DFT results

optB88-vdW run on MoS2 in P63/mmc, 2H polytype, in shear on (0001) along [2-1-10], other stresses relaxed finished: shear stress based on instantaneous area at a shear strain γ of 8.8% = 0.51 GPa, shear stress based on instantaneous area at a shear strain γ of 10.5% = 0.41 GPa
DFT (PBEsol) run on Cu6Sn5 in C2/c, η′-phase structure, axes b < c < a, β = 98°, in shear on (100) along [010], other stresses relaxed finished: shear stress based on instantaneous area at a shear strain γ of 19.7% = 6.19 GPa, shear stress based on instantaneous area at a shear strain γ of 21% = 6.16 GPa, shear stress based on instantaneous area at a shear strain γ of 22.8% = 6.00 GPa, shear stress based on instantaneous area at a shear strain γ of 24.5% = 5.04 GPa
RPBE run on Si2Ti in Cmcm, C49 structure, axes a < c < b, shear on (001) along [100], all other stresses relaxed (remark: past the first instability in r2SCAN) finished: shear stress based on instantaneous area at a shear strain γ of 17.5% = 16.1 GPa, shear stress based on instantaneous area at a shear strain γ of 21% = 16.2 GPa, shear stress based on instantaneous area at a shear strain γ of 24.5% = 16.0 GPa, shear stress based on instantaneous area at a shear strain γ of 28% = 15.2 GPa
RPBE run on Zr in P63/mmc, in shear on (0001) along [2-1-10], other stresses relaxed finished: shear stress based on instantaneous area at a shear strain γ of 17.5% = 3.09 GPa, shear stress based on instantaneous area at a shear strain γ of 19.2% = 3.01 GPa, shear stress based on instantaneous area at a shear strain γ of 21% = 2.85 GPa
r2SCAN meta-GGA run on GaN in F-43m, shear plane (111), shear direction [11-2], remaining stresses zero finished: shear stress based on instantaneous area at a shear strain γ of 1.4% = 1.12 GPa, shear stress based on instantaneous area at a shear strain γ of 3.5% = 2.67 GPa, shear stress based on instantaneous area at a shear strain γ of 7% = 4.92 GPa, shear stress based on instantaneous area at a shear strain γ of 10.5% = 6.84 GPa, shear stress based on instantaneous area at a shear strain γ of 14% = 8.45 GPa, shear stress based on instantaneous area at a shear strain γ of 17.5% = 9.83 GPa
RPBE run on Ni2Si in Pnma, Co2Si prototype, b < a < c setting, pure shear stress on (010) along [001], other strains free to relax finished: shear stress based on instantaneous area at a shear strain γ of 21% = 5.37 GPa, shear stress based on instantaneous area at a shear strain γ of 24.5% = 5.02 GPa
DFT (PBEsol) run on NZr in Fm-3m, (110)[1-10] shear at a constant hydrostatic pressure of 4 GPa, other stress components relaxed, stress and strain relative to the hydrostatic state (remark: past the first instability in r2SCAN) finished: shear stress based on instantaneous area at a shear strain γ of 14% = 28.8 GPa, shear stress based on instantaneous area at a shear strain γ of 17.5% = 30.5 GPa, shear stress based on instantaneous area at a shear strain γ of 21% = 30.6 GPa, shear stress based on instantaneous area at a shear strain γ of 24.5% = 29.4 GPa
RPBE run on AlN in F-43m, shear plane (111), shear direction [-1-12], remaining stresses zero (remark: past the first instability in r2SCAN) finished: shear stress based on instantaneous area at a shear strain γ of 21% = 23.9 GPa, shear stress based on instantaneous area at a shear strain γ of 24.5% = 27.5 GPa, shear stress based on instantaneous area at a shear strain γ of 28% = 30.3 GPa, shear stress based on instantaneous area at a shear strain γ of 31.5% = 32.1 GPa, shear stress based on instantaneous area at a shear strain γ of 35% = 32.7 GPa, shear stress based on instantaneous area at a shear strain γ of 38.5% = 32.2 GPa
RPBE run on BP in F-43m, shear plane (111), shear direction [-1-12], remaining stresses zero finished: shear stress based on instantaneous area at a shear strain γ of 21% = 32.1 GPa, shear stress based on instantaneous area at a shear strain γ of 24.5% = 35.6 GPa, shear stress based on instantaneous area at a shear strain γ of 25.6% = 36.1 GPa, shear stress based on instantaneous area at a shear strain γ of 28% = 34.8 GPa
DFT (PBEsol) run on CoFe in Pm-3m, shear plane (110), shear direction [001], remaining stresses zero finished: shear stress based on instantaneous area at a shear strain γ of 1.4% = 2.04 GPa, shear stress based on instantaneous area at a shear strain γ of 3.5% = 5.06 GPa, shear stress based on instantaneous area at a shear strain γ of 7% = 9.79 GPa, shear stress based on instantaneous area at a shear strain γ of 10.5% = 13.8 GPa, shear stress based on instantaneous area at a shear strain γ of 14% = 16.9 GPa, shear stress based on instantaneous area at a shear strain γ of 17.5% = 19.0 GPa
r2SCAN meta-GGA run on Ag in Fm-3m, in shear on (111) along [1-10], other stresses relaxed (remark: so low a stress is rough, and there may be a later peak) finished: shear stress based on instantaneous area at a shear strain γ of 17.5% = 1.31 GPa
r2SCAN meta-GGA run on CdTe in F-43m, shear plane (001), shear direction [100], remaining stresses zero finished: shear stress based on instantaneous area at a shear strain γ of 28% = 4.69 GPa